Simulation summary

Q: What does HSE06 on r²SCAN geometries give for an O atom (bonded to 3 In and 1 Ga; 2.81 Å from the defect) at an O vacancy holding one H (charge +1; as H on metal; the missing O was bonded to 3 In and 1 Ga; nearest metals Ga at 1.9 Å, In at 2.2 Å, In at 2.4 Å, In at 2.6 Å and Ga at 3.6 Å) in InGaZnO₄ (amorphous) (remark: such values missed their lab check; a learned potential made the glass; the sign means little, as η is near 1)?
A: The ¹⁷O C_Q is -2.52 MHz.